With DFT-r2SCAN, we obtain for Ge on Al's site next to Si on Al's site in wurtzite AlN (space group P63mc) (charge -2) a Bader charge of one Al atom 3.9 Å from the defect center of 2.40 e, a Bader charge of one N atom 4.0 Å from the defect center of -2.38 e, an avg. Bader charge (2 Al sites, 4.2 Å from defect center) of 2.41 e, an avg. Bader charge (2 Al sites, 4.4 Å from defect center) of 2.41 e, a Bader charge of one Al atom 4.6 Å from the defect center of 2.41 e and a Bader charge of one N atom 5.7 Å from the defect center of -2.41 e.